Simulation summary

formula; space group; theory; bulk modulus [GPa]
ZnCu₅Se; P4/mmm; SevenNet-l3i5 (machine-learned potential); 99